Simulation summary

W (space group Im-3m), free-standing 0.46 nm thick (111) film, 5 atomic layers, 300 K, current along [1-21] by PBEsol + non-self-consistent spin-orbit coupling on rescaled r2SCAN geometries (remark: not checked against measurements; very sensitive to the Fermi level) → relative conductivity σ/σ_bulk (constant-τ approximation, same τ for both) 0.0634
cubic metallic rhodium (space group #225), unsupported (110) film with a thickness of 0.4 nm, made, at 300 K, for charge transport in the [001] direction in a slab of 3 atomic planes by PBEsol + non-self-consistent spin-orbit coupling on rescaled r2SCAN geometries (remark: not checked against measurements; functionals differ widely on its moments; run without spin, though it may be magnetic) → relative conductivity σ/σ_bulk (constant-τ approximation, same τ for both) 0.225